Q: What does PBEsol give for Ca/Zr co-substituted AlN in the layered hexagonal phase, kept flat, with cation-site fractions of 8.33% and 8.33%, respectively (in-plane cell vectors of the wurtzite phase's (0001) plane scaled by 0% biaxial strain, one special quasi-random Al₄₀Ca₄Zr₄N₄₈ cell) (remark: not checked against measurements)?
A: The energy relative to the wurtzite film is 319.6 meV per formula unit.

Q: What does rev-vdW-DF2 give for Rh(acac)(cod) adsorbed on Rh(211) precovered with 5.6 Al per nm² (1.78 nm² cell, acac: acetylacetonate, cod: 1,5-cyclooctadiene) (remark: this method missed its lab check on clean surfaces; it may split as it lands; the clean surface was searched harder than the layer)?
A: The change in adsorption energy relative to the clean surface (positive = weaker binding) is 0.30 eV.